Simulation summary

optB88-vdW predicts that SnSe2 (space group R-3m) has a lowest zone-center optical phonon frequency (negative if imaginary) of 98.57 cm^-1.